## diamond (Fd-3m) with 3.12% of the C atoms replaced by Te (5.5×10²¹ cm⁻³), without spin-orbit coupling, r2SCAN cell size and shape kept as before doping, periodically spaced neutral dopants, local point group 3m
LAK on r2SCAN geometries results
remark: not checked against measurements; another form is close in energy, and other methods may prefer it; its carriers are neither clearly free nor bound
⟨E⟩ of the Te p level in the conduction band w.r.t. the valence band top: 5.41 eV
bottom of the Te p level in the conduction band (above the valence band edge): 5.16 eV
upper edge of the Te p band in the conduction band, relative to the VBM: 5.86 eV
filling of the Te p level in the conduction band: 0.0 %
share on Te of the Te p level in the conduction band: 33 %

## the product complex of the gas-phase protolysis Ir(CH2CHCHCH2)Cp + HI → Ir(CH2CHCHCH2)I + CpH, singlet
r2SCAN-D4//ωB97X-D3(BJ) results
remark: not checked against measurements
enthalpy relative to the separated reactants at 298 K: -67.6 kJ mol⁻¹

## F/GaAs(110) with 11.8 F atoms nm⁻² adsorbed on the originally clean surface, 1.35 nm² slab cell
r2SCAN+rVV10 results
remark: a rebuilt layer, which a real surface needn't reach
initial-state mean Bader charge of the surface gallium atoms that go on to bond 1 added F: 0.73 e
average Bader charge on surface Ga atoms with 1 added F, after surface modification: 1.10 e
mean Ga–As back-bond length before modification, for back bonds that stay intact, surface Ga bonded to 1 of the added F: 2.460 Å
mean Ga–As back-bond length after modification, intact back bonds of surface Ga bonded to 1 added F: 2.439 Å

## Ti diffusion along the Σ11 (113)[1-10] symmetric tilt grain boundary in fcc Al
RPBE results
remark: the same calculation in r2SCAN missed its lab check; may depend on the cell's width
Ti interstitial(cy) migration barrier along [1-10]: 0.60 eV
Ti interstitial(cy) migration barrier along [33-2]: 1.30 eV

## the reaction 2 Ni(acac)2(g) + 14 Al(CH3)2Cl(g) + 13/2 H2(g) → Ni2Al3(s) + 4 Al(acac)(CH3)2(g) + 7 Al(CH3)Cl2(g) + 13 CH4(g), acac: acetylacetonate
optB88-vdW//rev-vdW-DF2 results
remark: this method missed its lab check, putting depositions too far uphill
ΔE_rxn (electronic): -19.02 eV
Gibbs free energy of reaction at 200 °C and 1 bar partial pressure of each gas: -17.03 eV
Gibbs free energy of reaction at 300 °C and 1 bar partial pressure of each gas: -16.84 eV
Gibbs free energy of reaction at 400 °C and 1 bar partial pressure of each gas: -16.62 eV

## reaction ScCl3* + SiCl3* → ScCl2* + SiCl4* on Sc/Si-terminated ScSi(010) (axes c < a < b)
r2SCAN+rVV10//rev-vdW-DF2 results
remark: the same calculation in rev-vdW-DF2 missed its lab check; only an estimate, as no saddle converged; a reactant or product has no intact minimum; further bonds break past the saddle
activation barrier from reactants adsorbed at infinite separation: 4.35 eV

## amorphous phase of GeS2, reaction S-S + H2O → S-OH + H-S of one molecule with one S-S bond, representative site, S–S bond 2.02 Å, attacked S bound to 1 S and 1 Ge, leaving S bound to 1 S and 1 Ge at 105° to the bond
PBE0-D3(BJ) on r2SCAN+rVV10 geometries results
remark: not checked against measurements; a learned potential made the glass
pre-reactive complex energy relative to the separated reactants (free molecule and empty glass): -0.32 eV

## interstitial O near the interface of SiO2 on Si3N4, 3.0 Å into the amorphous SiO2 from interface 1, bonded to 2 Si at charge 0, bonded to 2 Si at charge -2
HSE06 results
remark: one site in one model; a metastable level; not converged with the cell's size; its depth differs with its charge; this method missed its lab check
thermodynamic charge-state transition energy (-1/-2) measured from the valence band top of amorphous Si3N4: 1.58 eV
(-1/-2) charge transition level below the CBM of amorphous Si3N4: 2.86 eV
thermodynamic charge-state transition energy (-1/-2) measured from the valence band top of amorphous SiO2: 3.97 eV
(-1/-2) charge transition level below the CBM of amorphous SiO2: 3.50 eV

## bare β-Si3N4(10-10), recoil ejection of N from the surface, N bonded to 3 Si atoms of the slab and 0.02 Å lower than the highest atom, initial velocity along the outward normal, 1.32 nm² supercell, T = 0 K
PBEsol on r2SCAN geometries results
remark: not checked against measurements
energy cost of removing a neutral nitrogen atom with all atomic positions fixed: 10.19 eV

## HfZrO4 (Pc), N on O's site next to Y on Zr's site, polar orthorhombic phase, Hf and Zr in alternate (001) planes, charge 0, on the O site with 2 Hf at 2.04 to 2.13 Å and 1 Zr at 2.17 Å, atom: Y with 7 O at 2.16 to 2.99 Å and 1 N at 2.41 Å, part of the defect
r²SCAN results
ground-state q_Bader(Y): 2.23 e

## c-In2O3, point defect Te(O), net magnetization 0 μB (q = +2), 1 μB (q = +1)
DD-r2SCAN results
remark: one charge is never the lowest (negative U); from an extrapolated curve; such values missed their lab check
structural relaxation energy of the q = +1 state from the atomic positions of the q = +2 state: 1.12 eV
Huang–Rhys factor for lattice relaxation after the charge-state change +2 → +1, evaluated in charge state +1: 42

## RuCp2 adsorbed on Cu(100), with half a layer of Cl in fourfold hollows (c(2×2)), associative (non-dissociative) adsorption at 0.99 nm⁻²
r2SCAN+rVV10 results
min. nonbonded d(H···Cl), H in adsorbate, Cl in surface: 2.88 Å

## monoclinic ZrO2 (P21/c), Cl on O's site next to F on O's site, charge -1, spin 1/2, on the O site with 3 Zr at a mean 2.09 Å and the O site with 3 Zr at a mean 2.09 Å, about C1 symmetry, nucleus: Zr with 7 O at 2.06 to 2.26 Å, 3.19 Å from the atom with the most spin
r2SCAN on HSE06 geometries results
remark: hardly checked against measurements for such a metal; this charge is never the stable one; much of the isotropic part may be the PAW potential's error; the isotropic part is numerically unsure by about 3 MHz; the orbital term is left out, and may be large; the isotropic part lacks core polarization; in a test radical the isotropic part was over 25% off the all-electron value
a_iso(⁹¹Zr): 22.6 MHz

## perovskite SrTiO3 with 1 Sr replaced by Bi and 1 Ti by Sc in a supercell of 8 formula units, one quasi-random cell, stress-free, space group R3
GGA-PBEsol results
remark: not checked against measurements
calculated bandgap energy: 2.44 eV

## aqueous conversion of [Fe(C7H4O3)(H2O)4]⁺ (octahedral, sextet, ligand bound by 1 carboxyl O and 1 phenolic O) to [Fe(C7H5O3)(OH)(H2O)3]⁺ (octahedral, sextet, ligand bound by 1 carboxyl O and 1 phenolic O, protonated at carboxyl O), balanced by liquid water; ligand, in any protonation state: salicylate
ωB97M-V/SMD//B3LYP-D4 with no outer waters results
remark: not checked against measurements
ΔG°(25 °C): 17.9 kJ mol⁻¹

## GaN in the flat-layer P6_3/mmc-type hexagonal structure (planarity imposed), with Be on 16.7% and Zr on 16.7% of cation sites, relaxed lattice parameters and positions (zero stress), one Ga32Be8Zr8N48 SQS, no configurational averaging
r2SCAN+rVV10 results
average volume per cation: 22.49 Å3
ratio of the c to the a lattice parameter: 1.448

## added chlorine atom in amorphous W64B20N16, in one cell, at the most stable site, with nearby atoms W 2.40, W 2.47, W 2.48, N 2.72, W 2.77 Å away, without zero-point energy
RPBE on rescaled r2SCAN geometries results
remark: not checked against measurements; a most stable site has a host atom moved to another place, and a lower one may have been missed; a learned potential made the glass
ΔE_sol per atom from Cl2(g) at the lowest-energy site: 0.98 eV

## Al-substituted ZnTe (F-43m, 3.12% Al occupancy on the Zn site, 5.6×10²⁰ cm⁻³), without spin-orbit coupling, r2SCAN+rVV10 cell size and shape kept as before doping, periodically spaced neutral dopants
HSE06 on r2SCAN geometries results
remark: not checked against measurements
L-valley energy relative to the conduction band minimum in the undoped host: 0.396 eV
doping-induced shift of the L valley relative to the conduction band edge: 0.004 eV

## reaction ScCp2Cl* → ScCp2* + Cl* on Al/Sc-terminated Al3Sc(111) precovered with 10.3 Sc per nm², slab cell with a surface area of 2.03 nm²
RPBE//rev-vdW-DF2 results
remark: the program warned about an electronic state; it binds differently on the clean surface
change in transition-state energy from the clean surface, with both energies relative to the gas: -1.51 eV

## low-density amorphous InGaZnO4 (5.53 g/cm³), O atom (bonded to 1 In and 2 Ga; 3.13 Å from the defect) at an O vacancy holding two H (charge 0; as two H on metals; the missing O was bonded to 3 In and 1 Ga; nearest metals Ga at 1.9 Å, In at 2.3 Å, In at 2.4 Å, In at 2.8 Å and Zn at 3.3 Å)
HSE06 on r2SCAN geometries results
remark: such values missed their lab check; a learned potential made the glass; includes a lasting rearrangement of the glass
¹⁷O quadrupolar coupling constant C_Q: 4.45 MHz

## monolayer HfSe2 on a polar monolayer of CuBiP2Se6, √3×√3 on 1×1 cells, rotated by 30°, the polar layer strained to fit, the polar layer's dipole towards HfSe2, which lies on its side with the Cu
r2SCAN+rVV10 results
remark: not checked against measurements
valence band maximum relative to the vacuum above (at 0.50 of the way from Γ to M in the supercell's folded zone): -5.724 eV
VBM weight on layer 1 from the bottom: 98 %
VBM weight on layer 2 from the bottom: 2 %
E_CBM − E_vac(above) at M of the supercell's folded zone: -4.979 eV
layer-projected weight of the conduction band minimum (CBM) on layer 1 from the bottom: 1 %
layer-projected weight of the conduction band minimum (CBM) on layer 2 from the bottom: 99 %

## unmodified rhodium (111), ordered monolayer of the sulfonic acid C8H18O3S (R-SO3H → RSO3* + ½ H2, R = octyl), 1-molecule cell, 4.02 molecules/nm²
optB88-vdW on rev-vdW-DF2 geometries results
remark: this kind of calculation missed its lab check; such changes were mostly too negative; noisy by about 0.05 eV
coating-induced work function change: -2.58 eV

## α-cristobalite SiO2(101) with a single-silanol density of 4.9 nm⁻², band of the torsion of OH bonded to Si (one mode per cell) at the reacting site after the step Mg-O-H* + Hf(NMe2)4 → Mg-O-Hf(NMe2)3* + HNMe2 (earlier: MgCp2 binds at O-H and loses Cp as CpH, then H2O replaces the grafted group's Cp with OH, releasing CpH), 1.6 nm² per periodic cell
GGA-PBEsol results
remark: not checked against measurements; the product may have lower forms
IR intensity per cell with the field normal to the surface: 18 km/mol

## amorphous In-Ga-O with In:Ga = 1:2, O atom (bonded to 2 In and 1 Ga; 2.91 Å from the defect) at an O vacancy holding two H (charge +2; as one H on metal and a hydroxyl; the missing O was bonded to 2 In and 1 Ga; nearest metals Ga at 1.9 Å, In at 2.7 Å, Ga at 3.0 Å, Ga at 3.2 Å and In at 3.4 Å)
HSE06 on r2SCAN geometries results
remark: such values missed their lab check; a learned potential made the glass
¹⁷O quadrupolar coupling constant C_Q: 6.17 MHz